Simulation summary

Crystal  System  Functional  Remark  ¹⁷O quadrupolar coupling constant C_Q [MHz]
underdense amorphous InGaZnO4 of density 4.75 g/cm³  O atom (bonded to 1 Ga and 2 Zn at 1.76 to 1.97 Å), quenched sample no. 5, free of defects  HSE06 on r²SCAN geometries  such values missed their lab check; a learned potential made the glass; the sign means little, as η is near 1  4.84